Mn₃Ag₂ (I4/mmm, tetragonal) was studied in WC, where its density of states N(E) averaged over approximately E_F ± 0.2 eV equals 0.905 states/eV per atom, its degree of spin polarisation around E_F equals -43.48 % and its largest atomic spin magnetic moment equals 3.639 Bohr magnetons. Rh₂MnIn (P4/mmm, tetragonal) (moments aligned ↑↑↓) was studied in PBEsol, where its largest atomic spin magnetic moment equals 3.593 Bohr magnetons, its relative total energy (ferromagnetic start = 0) equals 31.69 meV per Mn atom, its density of states N(E) averaged over approximately E_F ± 0.4 eV equals 0.668 states/eV per atom and its degree of spin polarisation around E_F equals 19.15 %. Within r2SCAN, WFeRu₆ (P4/mmm, tetragonal) (remark: not the ground state) is found to have a bulk modulus B of 301 GPa. Ba₂PbMoO₆ (C2/m, monoclinic) was studied in LDA (remark: doubtful), where its electron effective mass equals 0.49 m_0.